DFT results

Formula & Symmetry & System & Functional & Remark & Result \\
\hline
the aqueous cleavage of the Si-Si bond of SiH(SiH3)2-SiH3 (a cluster model of silicon) by water (helped by ethylenediamine) & - & 3 further explicit waters, etchant at 1 mol/L, associative path & ωB97M-V/SMD//B3LYP-D4 & this method missed its lab check & gas-phase electronic contribution to the activation free energy at 25 °C 58.6 kJ mol⁻¹; implicit solvation term in ΔG‡ (25 °C) -22.6 kJ mol⁻¹; ZPE contribution to ΔG‡ at 25 °C -6.2 kJ mol⁻¹; thermal enthalpy part of the Gibbs energy barrier at 25 °C 1.0 kJ mol⁻¹; −TΔS‡ at 25 °C 50.7 kJ mol⁻¹ \\
HfZrO4 & Pc & C on O's site next to a vacancy of O, polar orthorhombic phase, Hf and Zr in alternate (001) planes, charge +3, spin 1/2, on the O site with 1 Hf and 2 Zr at a mean 2.11 Å and the O site with 2 Hf and 1 Zr at a mean 2.11 Å, about C1 symmetry, nucleus: Zr with 7 O at 2.09 to 2.29 Å, 3.18 Å from the atom with the most spin & r2SCAN on HSE06 geometries & - & e²qQ/h (⁹¹Zr) 22.3 MHz; integrated spin magnetization in the atom's Voronoi volume 0.011 electrons \\
Pd single atom + V_S(top) in free-standing 1H-TaS2 monolayer & - & where it lands from below & rev-vdW-DF2 & - & atoms-in-molecules (AIM) charge on Pd -0.14 e; Hirshfeld atomic spin moment, Pd 0.00 μB; total spin moment of the cell 0 μB; closest Pd–S distance 2.45 angstrom; closest Pd–Ta distance 2.71 angstrom \\
deposition of NiSi2(s) from Ni(PF3)4(g) and 2 SiH3Cl(g), releasing 4 PF3(g), 2 H2(g) and 2 HCl(g) & - & - & ωB97M-V with measured sublimation enthalpies and rev-vdW-DF2's formation energy of the solid & this method missed its lab check & change in enthalpy on reaction, ΔH, at 298 K 1.19 eV \\
silicon-I & - & Zn_Si-F_i associate, charge -1, C1 symmetry, local vibrational mode: the only one, mainly a stretch of Si-F & PBEsol at r2SCAN's lattice & - & ω_harm (64-site cell, 1 k-point) 720 cm-1 \\
an adlayer of C6H6 on Ru(10-11) & - & 0.93 nm² cell & RPBE//rev-vdW-DF2 & not checked against measurements & average E_ads at 1.1 adsorbates/nm², negative for exothermic adsorption -0.83 eV; average E_ads at 2.2 adsorbates/nm², negative for exothermic adsorption -0.40 eV; average E_ads at 3.2 adsorbates/nm², negative for exothermic adsorption 0.24 eV \\
gas-phase dissociative electron attachment e⁻ + CF3C≡CH → CF3 + C2H⁻ & - & parent molecule: 3,3,3-trifluoropropyne & B2GP-PLYP-D3(BJ)//ωB97X-D3(BJ) & not checked against measurements & thermochemical threshold E_th(0 K) 2.36 eV \\
C2H5(ads) → CH3CH(ads) + H(ads) on CoAl(110) with mixed Al/Co termination & - & - & rev-vdW-DF2 & not checked against measurements & energy change of the surface reaction, each species adsorbed on its own -0.45 eV \\
SiOCH, modeled as methylated amorphous SiO2 with 2.8 Si-CH3 and 1.4 OH per nm² & - & (dimethylamino)trimethylsilane adsorbed, 1.45 nm² cell, gas at 10 Pa & transition-state theory on optB88-vdW//r2SCAN+rVV10 & not checked against measurements; one patch of a glass that a learned potential made; the slab may have a lower form & log10 of the fractional coverage of physisorbed or chemisorbed intact molecules in equilibrium with the gas at 250 °C, not counting reactions -5.3 \\
step Ta(CH3)4Cl* + H* → Ta(CH3)3Cl* + CH4* on Al3Ta(110) with Al termination & - & - & r2SCAN+rVV10//rev-vdW-DF2 & this method puts whole depositions too far uphill & energy change of the surface reaction, each species adsorbed on its own -1.38 eV \\
organosilicate glass (SiCOH) with two methyl groups to three Si (modelled as Si27C18O45H54) & - & reaction Si-CH3 + NH3 → Si-NH2 + CH4 of one molecule with one Si-CH3 bond, at the bond with the lowest transition state found & rev-vdW-DF2 on r2SCAN+rVV10 geometries & barely checked against measurements; the glass is a bond-switching model; probably about 0.2 eV too low, to judge by coupled cluster on molecules & reaction barrier measured from the molecule's most stable state beside the bond 1.36 eV \\
rhombohedral LAO & #167 & V_Al-V_O associate, charge -1, atom: O with 1 Al at 1.83 Å and 4 La at 2.39 to 2.76 Å, 2.0 Å from the defect & DFT-r2SCAN & - & ground-state q_Bader(O) -1.45 e; change in O Bader charge relative to the perfect crystal 0.10 e \\
reaction 3 Rh(CH2CHCH2)(CO)2(g) + 2 Si2H6(g) → Rh3Si4(s) + 3 CH3CHCH2(g) + 6 CO(g) + 9/2 H2(g) & - & - & optB88-vdW//rev-vdW-DF2 & this method missed its lab check, putting depositions too far uphill & ΔE_el for the reaction -3.42 eV; reaction free energy at 200 °C with each gas at 1 bar -8.58 eV; reaction free energy at 300 °C with each gas at 1 bar -9.59 eV; reaction free energy at 400 °C with each gas at 1 bar -10.60 eV \\
a-InGaZnO4 at a low density of 5.53 g/cm³ & - & O atom (bonded to 2 In and 1 Ga; 3.55 Å from the defect) at interstitial H (charge +1; as a hydroxyl; nearest metals Ga at 2.5 Å, In at 2.7 Å, In at 2.7 Å, In at 2.8 Å and Zn at 3.1 Å) & HSE06 on r2SCAN geometries & such values missed their lab check; a learned potential made the glass & nuclear quadrupole coupling constant C_Q of ¹⁷O 4.87 MHz \\
rutile SnO2 & P42/mnm & Al on Sn's site next to a vacancy of O, charge +2, spin 1/2, about Cs symmetry, nucleus: Sn with 6 O at 2.02 to 2.26 Å, 2.26 Å from the atom with the most spin & PBEsol on HSE06 geometries & - & integrated spin magnetization in the atom's Voronoi volume -0.005 electrons \\
SiHN(C(CH3)(NCH(CH3)2))(CH(CH3)2) adsorbed on Ni/Si-terminated NiSi(111) & - & - & rev-vdW-DF2 & the surface itself rearranges & d_min(N–Si), adsorbate N to surface Si 1.89 angstrom; d_min(Si–Ni), adsorbate Si to surface Ni 2.25 angstrom; minimum Si-Si bond length between adsorbate and surface 2.33 angstrom; longest C-C bond length in the adsorbate 1.54 angstrom; largest C-N bond length inside the adsorbate 1.51 angstrom; N–Si bond length in the adsorbate 1.84 angstrom \\